Computed values

Crystal	Symmetry	Functional	Remark	Energy of mixing from Na3PoF and Ag3PoF in the Pm-3m structure [meV/atom]
NaAg5Po2F2	No. 139	DFT (r2SCAN)	doubtful: the cell and its end members may not have kept one structure	-17.81
NaAg2PoF	No. 123	PBEsol+SOC	doubtful: it includes the strain energy of another functional's geometry	-32.48